DFT results

Ti3V3BP2 (P-62m, #189)
functional: r2SCAN meta-GGA
total magnetic moment per atom: 0.28 μB/atom

LuPdAl (P-62m, #189)
functional: r2SCAN meta-GGA
total magnetic moment per atom: 0.00 μB/atom

GdNiZnGa2Al (Cmcm, #63)
functional: r2SCAN+rVV10
total magnetic moment per atom: 0.00 μB/atom

SrIn2As2 (P63/mmc, #194)
functional: r2SCAN+rVV10
total magnetic moment per atom: 0.00 μB/atom